Calculated properties

Within PBEsol on HSE06 geometries, the O$_{\mathrm{i}}$ defect in corundum (Al$_2$O$_3$) (charge +1, spin 1/2, about C1 symmetry, nucleus: Al with 6 O at 1.75 to 1.94 Å, 1.76 Å from the atom with the most spin) (remark: the isotropic part lacks core polarization) is found to have a ²⁷Al isotropic hyperfine coupling constant of -16.8 MHz and a ²⁷Al dipolar hyperfine coupling b (A$_∥$ = a$_{iso}$ + 2b) of 1.07 MHz.